First-principles data

MnO6RhTe (P-31c) | r²SCAN+U | Mn RMS displacement per axis at 0 K 0.043 angstrom | Rh RMS displacement per axis at 0 K 0.031 angstrom | Te RMS displacement per axis at 0 K 0.029 angstrom | O RMS displacement per axis at 0 K 0.054 angstrom
Co2GaSbV2 (I-42d) | r2SCAN | V RMS displacement per axis at 0 K 0.039 angstrom | Co RMS displacement per axis at 0 K 0.037 angstrom | Ga RMS displacement per axis at 0 K 0.038 angstrom | Sb RMS displacement per axis at 0 K 0.031 angstrom